PBEsol gives polar orthorhombic (Pca21) Hf0.5Zr0.5O2 with La on 6.25% of the cation sites and compensating vacancies on 1.56% of the O sites ((001) film at -3% biaxial strain, one quasi-random Hf15Zr15La2O63 cell, single domain, axis 1 the long one and 3 along the polarization as counted from fluorite) (remark: not checked against measurements) an elastic stiffness coefficient c11 (Voigt notation) of 407 GPa, an elastic stiffness coefficient c22 (Voigt notation) of 346 GPa, an elastic stiffness coefficient c33 (Voigt notation) of 385 GPa, an elastic stiffness coefficient c23 (Voigt notation) of 151 GPa, an elastic stiffness coefficient c13 (Voigt notation) of 150 GPa and an elastic stiffness coefficient c12 (Voigt notation) of 187 GPa.
LDA predicts that wurtzite GaN co-doped with Mg (16.7% of cation sites) and Si (16.7% of cation sites) ((0001) monodomain film, in-plane biaxial strain 0%, a single quasi-random Ga<sub>32</sub>Mg<sub>8</sub>Si<sub>8</sub>N<sub>48</sub> configuration) (remark: not checked against measurements) has an elastic stiffness coefficient c11 (Voigt notation) of 343 GPa, an elastic stiffness coefficient c12 (Voigt notation) of 132 GPa, an elastic stiffness coefficient c13 (Voigt notation) of 102 GPa, an elastic stiffness coefficient c33 (Voigt notation) of 362 GPa and an elastic stiffness coefficient c44 (Voigt notation) of 92 GPa.
r2SCAN gives wz-AlN with a cation-site In concentration of 8.33% ((0001) monodomain film, in-plane biaxial strain -2%, a single quasi-random Al<sub>44</sub>In<sub>4</sub>N<sub>48</sub> configuration) (remark: not checked against measurements) an elastic stiffness coefficient c11 (Voigt notation) of 421 GPa, an elastic stiffness coefficient c12 (Voigt notation) of 164 GPa, an elastic stiffness coefficient c13 (Voigt notation) of 109 GPa, an elastic stiffness coefficient c33 (Voigt notation) of 425 GPa and an elastic stiffness coefficient c44 (Voigt notation) of 106 GPa.
PBEsol gives polar orthorhombic (Pca21) ZrO2 with uncompensated vacancies on 1.56% of the O sites ((111) film at 0% biaxial strain, Zr32O63 cell, single domain, axis 1 the long one and 3 along the polarization as counted from fluorite) (remark: not checked against measurements) an elastic stiffness coefficient c11 (Voigt notation) of 366 GPa, an elastic stiffness coefficient c22 (Voigt notation) of 368 GPa, an elastic stiffness coefficient c33 (Voigt notation) of 345 GPa, an elastic stiffness coefficient c23 (Voigt notation) of 121 GPa, an elastic stiffness coefficient c13 (Voigt notation) of 112 GPa and an elastic stiffness coefficient c12 (Voigt notation) of 148 GPa.
r2SCAN gives wz-AlN with a cation-site In concentration of 33.3% ((0001) monodomain film, in-plane biaxial strain -2%, a single quasi-random Al<sub>32</sub>In<sub>16</sub>N<sub>48</sub> configuration) (remark: not checked against measurements) an elastic stiffness coefficient c11 (Voigt notation) of 354 GPa, an elastic stiffness coefficient c12 (Voigt notation) of 152 GPa, an elastic stiffness coefficient c13 (Voigt notation) of 108 GPa, an elastic stiffness coefficient c33 (Voigt notation) of 376 GPa and an elastic stiffness coefficient c44 (Voigt notation) of 84 GPa.
r2SCAN+rVV10 gives wurtzite Ga0.75Sc0.25N with Al on 16.7% of the cation sites (stress-free, one quasi-random Ga28Sc12Al8N48 cell, single domain) (remark: not checked against measurements) an elastic stiffness coefficient c11 (Voigt notation) of 308 GPa, an elastic stiffness coefficient c12 (Voigt notation) of 144 GPa, an elastic stiffness coefficient c13 (Voigt notation) of 122 GPa, an elastic stiffness coefficient c33 (Voigt notation) of 266 GPa and an elastic stiffness coefficient c44 (Voigt notation) of 85 GPa.
PBEsol gives polar orthorhombic (Pca21) HfO2 with Gd on 6.25% of the cation sites and F on 3.12% of the anion sites (stress-free, one quasi-random Hf30Gd2O62F2 cell, single domain, axis 1 the long one and 3 along the polarization as counted from fluorite) (remark: not checked against measurements) an elastic stiffness coefficient c11 (Voigt notation) of 368 GPa, an elastic stiffness coefficient c22 (Voigt notation) of 385 GPa, an elastic stiffness coefficient c33 (Voigt notation) of 380 GPa, an elastic stiffness coefficient c23 (Voigt notation) of 131 GPa, an elastic stiffness coefficient c13 (Voigt notation) of 116 GPa and an elastic stiffness coefficient c12 (Voigt notation) of 148 GPa.
LDA predicts that the polar o-phase of Hf<sub>0.5</sub>Zr<sub>0.5</sub>O<sub>2</sub> (space group Pca2_1) doped with W at 6.25% of cation sites and charge-balanced by vacancies on 3.12% of cation sites (0 GPa, Zr<sub>15</sub>Hf<sub>14</sub>W<sub>2</sub>O<sub>64</sub> quasirandom supercell, single configuration, single domain, 1-axis on the long axis, 3-axis on the polarization vector as defined from cubic fluorite) (remark: not checked against measurements) has an elastic stiffness coefficient c11 (Voigt notation) of 376 GPa, an elastic stiffness coefficient c22 (Voigt notation) of 367 GPa, an elastic stiffness coefficient c33 (Voigt notation) of 347 GPa, an elastic stiffness coefficient c23 (Voigt notation) of 126 GPa, an elastic stiffness coefficient c13 (Voigt notation) of 117 GPa and an elastic stiffness coefficient c12 (Voigt notation) of 154 GPa.
r2SCAN gives HfO<sub>2</sub> in space group Pca2₁ (No. 29) ((101) film, +3% biaxial strain, single domain, axis 1 = long axis, axis 3 ∥ P (fluorite reference)) (remark: not checked against measurements) an elastic stiffness coefficient c11 (Voigt notation) of 115 GPa, an elastic stiffness coefficient c22 (Voigt notation) of 341 GPa, an elastic stiffness coefficient c33 (Voigt notation) of 349 GPa, an elastic stiffness coefficient c23 (Voigt notation) of 68 GPa, an elastic stiffness coefficient c13 (Voigt notation) of -8 GPa and an elastic stiffness coefficient c12 (Voigt notation) of -12 GPa.
r2SCAN+rVV10 gives wz-Al<sub>0.67</sub>Sc<sub>0.33</sub>N with a cation-site La concentration of 4.17% (unstressed single-domain crystal, disorder represented by a single Al<sub>30</sub>Sc<sub>16</sub>La<sub>2</sub>N<sub>48</sub> quasirandom cell) (remark: not checked against measurements) an elastic stiffness coefficient c11 (Voigt notation) of 285 GPa, an elastic stiffness coefficient c12 (Voigt notation) of 145 GPa, an elastic stiffness coefficient c13 (Voigt notation) of 127 GPa, an elastic stiffness coefficient c33 (Voigt notation) of 206 GPa and an elastic stiffness coefficient c44 (Voigt notation) of 92 GPa.
r2SCAN gives Y-doped wurtzite AlN (25% of cations replaced), dopants in full columns along [0001] (single-domain configuration, supercell of Al<sub>36</sub>Y<sub>12</sub>N<sub>48</sub>, σ<sub>ij</sub> = 0 for all components) (remark: not checked against measurements) an elastic stiffness coefficient c11 (Voigt notation) of 278 GPa, an elastic stiffness coefficient c12 (Voigt notation) of 135 GPa, an elastic stiffness coefficient c13 (Voigt notation) of 105 GPa, an elastic stiffness coefficient c33 (Voigt notation) of 284 GPa and an elastic stiffness coefficient c44 (Voigt notation) of 90 GPa.
r2SCAN+rVV10 predicts that wurtzite ZnO co-doped with Na (8.33% of cation sites) and Ga (8.33% of cation sites) (unstressed single-domain crystal, disorder represented by a single Zn<sub>40</sub>Na<sub>4</sub>Ga<sub>4</sub>O<sub>48</sub> quasirandom cell) (remark: not checked against measurements) has an elastic stiffness coefficient c11 (Voigt notation) of 194 GPa, an elastic stiffness coefficient c12 (Voigt notation) of 121 GPa, an elastic stiffness coefficient c13 (Voigt notation) of 105 GPa, an elastic stiffness coefficient c33 (Voigt notation) of 187 GPa and an elastic stiffness coefficient c44 (Voigt notation) of 35 GPa.